First-principles data

## amorphous InGaZnO4 of low density (4.75 g/cm³), O atom (bonded to 2 Ga and 1 Zn; 3.59 Å from the defect) at interstitial H (charge -1; as a hydroxyl; nearest metals Zn at 2.6 Å, Zn at 2.7 Å, In at 3.0 Å, Ga at 3.5 Å and In at 3.8 Å)
HSE06 on r²SCAN geometries results
remark: such values missed their lab check; a learned potential made the glass; the structure isn't a minimum in HSE06; metals trap two of the electrons, and in HSE06 such forms are almost never as stable as charge +1; includes a lasting rearrangement of the glass
¹⁷O quadrupole coupling constant (C_Q): 5.87 MHz

## amorphous In-Ga-Zn oxide (In:Ga:Zn = 3:2:1), O atom (bonded to 1 In, 2 Ga and 1 Zn; 3.38 Å from the defect) at an O vacancy holding one H (charge -1; as H on metal; the missing O was bonded to 2 In, 1 Ga and 1 Zn; nearest metals Ga at 1.6 Å, In at 2.1 Å, In at 2.2 Å, Zn at 2.9 Å and Zn at 3.0 Å)
HSE06 on r²SCAN geometries results
remark: such values missed their lab check; a learned potential made the glass; it may ionize in a larger cell; metals trap two of the electrons, and in HSE06 such forms are almost never as stable as charge +1; the sign means little, as η is near 1
¹⁷O quadrupole coupling constant (C_Q): 1.49 MHz

## amorphous In-Ga-Zn oxide (In:Ga:Zn = 2:3:1), O atom (bonded to 2 In and 1 Ga; to 3 In and 1 Ga without the defect; 2.98 Å from the defect) at an O vacancy holding one H (charge -1; as H on metal; the missing O was bonded to 3 In and 1 Ga; nearest metals Ga at 2.0 Å, In at 2.3 Å, In at 2.3 Å, In at 2.4 Å and Ga at 2.8 Å)
r2SCAN results
remark: such values missed their lab check; a learned potential made the glass; it may ionize in a larger cell; metals trap two of the electrons, and in HSE06 such forms are almost never as stable as charge +1; includes a lasting rearrangement of the glass
¹⁷O quadrupole coupling constant (C_Q): 5.07 MHz
EFG tensor asymmetry: 0.52

## amorphous 1:4:1 indium-gallium-zinc oxide, O atom (bonded to 1 In and 2 Ga; to 1 In and 3 Ga without the defect; 2.04 Å from the defect) at an O vacancy holding two H (charge +2; as one H on metal and a hydroxyl; the missing O was bonded to 1 In, 1 Ga and 2 Zn; nearest metals Zn at 1.9 Å, Zn at 2.0 Å, Ga at 2.2 Å, In at 2.4 Å and Ga at 3.5 Å)
r2SCAN results
remark: such values missed their lab check; a learned potential made the glass; the structure isn't a minimum in HSE06
¹⁷O quadrupole coupling constant (C_Q): 5.45 MHz
EFG tensor asymmetry: 0.60